At the DFT-r2SCAN level, a neutral O vacancy in delafossite CuGaO2 (space group R-3m) (O-rich) shows a defect formation energy of 5.00 eV.

According to DFT-r2SCAN, a neutral Cu vacancy in CuBS2 (space group I-42d) (Cu-rich) has a defect formation energy of 0.42 eV.

According to DFT-r2SCAN, a neutral P vacancy in GaAl3P4 (space group P-43m) (P-rich) has a defect formation energy of 4.51 eV.

At the DFT-r2SCAN level, a neutral Vac_Ag center in stannite-type Ag2ZnSnS4 (Ag-rich limit) shows a defect formation energy of 0.84 eV.

At the DFT-r2SCAN level, a neutral Vac_Bi center in graţianite (Bi2MnS4) (4i, frac. coords. 0.22 0 0.37, μ_Bi at the Bi-rich limit) shows a defect formation energy of 2.28 eV.

At the DFT-r2SCAN level, a neutral Rh vacancy in YRh3B2 (space group P6/mmm) (Rh-rich) shows a defect formation energy of 3.01 eV.

At the DFT-r2SCAN level, a neutral Vac_Mg center in orthorhombic intermetallic SrMg2Ag (space group Cmcm) (Mg-rich limit) shows a defect formation energy of 1.14 eV.

At the DFT-r2SCAN level, a neutral Vac_Al center in tetragonal AgMg2AlS4 (silver magnesium aluminum sulfide) (space group I-42m) (Al-rich limit) shows a defect formation energy of 6.54 eV.

At the DFT-r2SCAN level, a neutral Zr vacancy in ZrOS (space group P213) (Zr-rich) shows a defect formation energy of 11.39 eV.

According to DFT-r2SCAN, a neutral Vac_In center in chalcopyrite AgInS2 (In-rich limit) has a defect formation energy of 4.60 eV.

According to DFT-r2SCAN, a neutral S vacancy in lautite (CuAsS) (space group Pnma) (S-rich) has a defect formation energy of 1.94 eV.

At the DFT-r2SCAN level, a neutral Vac_Hf center in orthorhombic MgHf2O5 (magnesium hafnium oxide) (space group Cmcm) (Hf-rich limit) shows a defect formation energy of 15.79 eV.

At the DFT-r2SCAN level, a neutral Hf vacancy in HfSnO4 (space group Cmmm) (Hf-rich) shows a defect formation energy of 17.61 eV.

At the DFT-r2SCAN level, a neutral Si vacancy in beta-ZrSi (space group Cmcm) (Si-rich) shows a defect formation energy of 2.84 eV.

At the DFT-r2SCAN level, a neutral Vac_Tb center in hexagonal intermetallic TbRhSn (space group P-62m) (Tb-rich limit) shows a defect formation energy of 3.89 eV.

According to DFT-r2SCAN, a neutral Vac_La center in rhombohedral LaAlO3 (space group R-3c) (La-rich limit) has a defect formation energy of 13.49 eV.